Computed values

| Formula | Symmetry | Functional | Mean density of states in a window of roughly ±0.4 eV centred on E_F [states/eV per atom] |
|---|---|---|---|
| ZrTaMo3 | Fmm2, No. 42 | HSE06 hybrid DFT | 0.683 |